- CuPt-ordered GaAs0.5Sb0.5 (R3m), under uniaxial strain of -3% in the [1-100] direction: LDA density of states within about 0.2 eV of the Fermi level 0.024 states/eV per atom, energy relative to the unstrained cell 6.905 meV/atom, uniaxial stress, positive in tension -2.922 GPa
- NbN (niobium nitride) (Fm-3m): GGA-PBEsol density of states within about 0.2 eV of the Fermi level 0.479 states/eV per atom
- FeNi3Pt4 (P4mm): GGA-PBE density of states within about 0.2 eV of the Fermi level 1.185 states/eV per atom, spin polarisation near the Fermi level -50.30 %, largest spin moment on one atom 3.081 μB
- MoReSe4, two-dimensional crystal, uniaxial Δa/a0 = +2.25%, with a the shortest lattice vector: rev-vdW-DF2 density of states within about 0.2 eV of the Fermi level 0.535 states/eV per atom, energy relative to the unstrained cell 4.183 meV/atom, uniaxial stress, positive in tension 1.721 N/m